When the etch step *Ga + *NH2 + HI(g) → *Ga-I + NH3(g) (HI turning NH2 into NH3) on GaN(0001), with NH2 on three in four of the top Ga atoms and NH3 on the rest (1.05 nm² cell) is calculated with HSE06-D3(BJ)//r2SCAN+rVV10 (remark: not checked against measurements; a higher saddle may lie on the way; the polar slab has an unscreened field; the saddle covers only a later part of the step; the saddle covers only part of the step; the saddle may be that of another motion), the reverse reaction barrier with the products still adsorbed is 0.89 eV.